At the PBEsol ΔSCF on HSE06 geometries level, an O atom (bonded to 2 Si at 1.61 to 1.65 Å with an angle of 138°; 4.7 Å from the defect's centre; 1.0 Å into the amorphous SiO2 from the Si0.75Ge0.25/SiO2 interface at the channel's upper face) at an O vacancy with added 2 F (charge 0; 0.2 Å into the Si0.75Ge0.25 from the Si0.75Ge0.25/SiO2 interface at the channel's upper face) in a stack of HfO2/SiO2 on strained Si0.75Ge0.25(001) with the in-plane lattice constant of Si (remark: atoms' shifts narrowly missed their lab check; one small model of the interface; the alloy is an ordered stand-in) shows an O 1s XPS chemical shift from the mean line inside the amorphous SiO2 on the top face of the channel in the defect-free stack of -0.83 eV, an initial-state contribution to the O 1s core-level shift, referenced to the mean line in the defect-free amorphous SiO2 on the channel's upper face of -0.36 eV and a final-state effect on the O 1s core-level shift relative to the mean O 1s line of pristine amorphous SiO2 on the channel's upper face of -0.47 eV.

According to HSE06 at r2SCAN's lattice, a C substitutional on Al next to a Cl substitutional on O in α-Al2O3 (charge 0, C1 symmetry, local vibrational mode: the 2nd highest of 2, an asymmetric O-C-O stretch) (remark: its lab check passed, but had no case like this) has a wave number within the harmonic approximation of 1031 cm-1.

At the rev-vdW-DF2 level, H2O2* → OOH* + H* on Rh(111) with 2.5 Me-amd per nm² (1.57 nm² cell, Me-amd: N,N'-dimethylacetamidinate) (remark: a reactant or product has no intact minimum) shows a r(O···H) of the scissile bond in the transition structure of 1.51 angstrom, a magnitude of the imaginary frequency at the transition state in the rigid-slab approximation of 440 cm-1, a net atomic Bader charges summed over the adsorbate in the transition state of -0.39 e and a ZPE(TS) − ZPE(reactant state) of -0.19 eV.

According to HSE06 on r2SCAN geometries (VASP), Mn solute atom at an Ga lattice site, coherent TB on (111), in cubic GaAs (F-43m, #216) (polar rotation twin boundary, defect charge -1, with respect to the same defect in the bulk on the lower-energy side) (remark: not checked against measurements; uncertain by about 0.005 eV from the potential step across the fault) has a relative energy of the site in a hexagonally stacked layer 1.2 Å from the fault centre towards the anion-terminated face of -0.022 eV and a segregation energy in a cubic-stacked layer 2.0 Å from the fault centre towards the cation face of -0.005 eV.

At the HSE06 level, a Hf substitutional on Y next to interstitial O in cubic Y2O3 (charge 0, spin 1/2, on the Y site with 6 O at a mean 2.28 Å, about C1 symmetry, nucleus: Hf with 7 O at 2.11 to 2.23 Å, part of the defect, 2.11 Å from the atom with the most spin) (remark: this charge is never the stable one) shows a net spin within the atom's Voronoi cell of -0.015 electrons, a s-orbital spin population in the atom's PAW sphere of -0.001 electrons, a p contribution to the site's PAW-sphere spin magnetisation of -0.001 electrons and a d contribution to the site's PAW-sphere spin magnetisation of -0.014 electrons.

According to r2SCAN on HSE06 geometries, a vanadium substitutional on Zr in monoclinic ZrO2 (P2_1/c, #14) (charge 0, spin 1/2, about C1 symmetry, nucleus: Zr with 7 O at 2.07 to 2.28 Å, 3.31 Å from the atom with the most spin) has a net spin within the atom's Voronoi cell of 0.005 electrons.

According to r²SCAN, the K interstitial in InP (at the energy minimum of the migration path) (remark: this method missed its lab check) has a relaxation volume for q = +1, EF at the VBM of 26.8 Å3 and an Ω_rel for q = +1 with EF at the conduction-band minimum of 40.5 Å3.

At the optB88-vdW//rev-vdW-DF2 level, Si2H6* + F* → SiH3SiH2* + HF* on Si-terminated tetragonal MoSi2(112) at a precoverage of 14.5 F/nm² (surface cell area 1.24 nm²) (remark: the same calculation in rev-vdW-DF2 missed its lab check on clean surfaces' barriers; the surface itself rearranges; an adsorbed state may be short-lived; the layer rearranges into a higher form than its reference, and a lower one may exist; the layer has a lower arrangement that the search missed; the barrier may be too high, as the path starts above the reactants' lowest state; may include a further rebuilding of the surface) shows an Ea,rev (from separately adsorbed products) of 1.57 eV.